With r2SCAN meta-GGA, we obtain for monoclinic La2Sc4Bi2S (No. 8) a mean distance d_avg of the 8 nearest atoms from the Bi site of 3.155 Å.